| Compound | Space group | Functional | Heat of formation [eV per atom] |
|---|---|---|---|
| rhombohedral KNa₂Cu₃P₂ | No. 166 | DFT-HSE06 | -0.42 |